First-principles data

1. α-cristobalite SiO2(101) with 4.9 single silanols per nm², band of the torsion of OH bonded to Si (one mode per cell) at the reacting site after the step Hf-O-H* + ZnEt2 → Hf-O-ZnEt* + C2H6 (earlier: HfCl4 binds at O-H and loses Cl as HCl, then H2O replaces the grafted group's Cl with OH, releasing HCl (three times)), 1.6 nm² cell: rev-vdW-DF2 (remark: such values missed their lab check in r2SCAN+rVV10; the product may have lower forms) vibrational frequency in the harmonic approximation 916 cm^-1